Simulation summary

Crystal, System, Method, Minimum Si-Cu distance [angstrom], Bader charge qB of the Si impurity [e], Normal expansion relative to the clean grain boundary [angstrom]
Si at the Σ9 (221)[1-10] symmetric tilt grain boundary in fcc Cu, "substituting for Cu, 1.3 solute atoms per nm²", DFT (r2SCAN), 2.33, 0.13, -0.02